Formula & System & Functional & Remark & Nuclear quadrupole coupling constant C_Q of ¹⁷O [MHz] \\
\hline
a-In–Ga–Zn–O with cation ratio In:Ga:Zn = 1:1:4 & O atom (bonded to 1 Ga and 3 Zn; 3.09 Å from the defect) at an O vacancy holding two H (charge +2; as one H on metal and a hydroxyl; the missing O was bonded to 1 In, 1 Ga and 2 Zn; nearest metals Ga at 1.9 Å, Zn at 2.0 Å, In at 2.6 Å, Ga at 3.3 Å and Zn at 3.5 Å) & LAK on r²SCAN geometries & such values missed their lab check; a learned potential made the glass; the structure isn't a minimum in HSE06 & 2.89 \\